Computed values

| Formula | Symmetry | Case | Method | Remark | Result |
|---|---|---|---|---|---|
| tetragonal PtNi$_{3}$CuAl$_{3}$ | P4mm, tetragonal | Pd substituting for Pt, 1 in 4 | OFR2 | - | density of states within about 0.4 eV of the Fermi level 0.429 states/eV per atom |
| monoclinic LaScH$_{2}$I$_{4}$ | C2/m, monoclinic | - | rVV10 | - | calculated band gap 2.18 eV |
| rhombohedral Ir$_{4}$Ni | R-3m, rhombohedral | - | DFT-PBEsol | - | elastic constant C33 646.6 GPa; elastic constant C44 177.5 GPa; Poisson's ratio (Hill average) 0.259; longitudinal speed of sound in a polycrystal 5.516 km/s; transverse speed of sound in a polycrystal 3.144 km/s; elastic Debye temperature 437.6 K |
| monoclinic La$_{2}$Pt$_{6}$Pd$_{2}$P | Cm, monoclinic | neutral missing Pt atom (6-fold site), 33-atom cell | DFT-HSE06 | - | density of states within about 0.4 eV of the Fermi level 0.354 states/eV per atom |
| Sr2Ti2O5 | P4/mmm | neutral C interstitial, 36-atom cell, from the pure elements | BEEF-vdW | doubtful: it includes the strain energy of another functional's geometry | formation energy 1.23 eV |
| monoclinic Ti$_{3}$Nb$_{2}$Ru$_{5}$ | P2/m, monoclinic | (110) slab, 11.2 Å film | HISS | - | density of states within about 0.2 eV of the Fermi level 0.393 states/eV per atom |
| tetragonal Ta$_{5}$W$_{4}$ | I4/mmm, tetragonal | (110) slab, 20.5 Å film | EAM (force field) | - | surface energy 2.15 J/m² |
| triclinic CsTiSeS$_{2}$ | P-1, triclinic | (100) slab, 16.1 Å film | AM05 | - | electron affinity 3.85 eV |
| trigonal FeCoNi$_{2}$ | P-3m1, trigonal | - | HISS | - | density of states within about 0.2 eV of the Fermi level 0.383 states/eV per atom; spin polarisation near the Fermi level -50.15 % |
| monoclinic Sr$_{2}$SnSbP | Cm, monoclinic | - | DFT-r2SCAN | - | volume 31.4 Å³ per atom |
| trigonal AuNiBi$_{2}$ | P-3m1, trigonal | (10-10) slab, 7.5 Å film | DFT-HSE06 | - | calculated band gap 0.00 eV |
| MgZnO2 | P4/nmm | (100) surface, 9.0 Å film | DFT-r2SCAN | - | electron affinity 3.42 eV |